DFT results

crystal & space group & method & work function [eV] \\
\hline
Sc$_2$GaSi$_2$(310) slab & P4/mbm & r2SCAN & 3.86 \\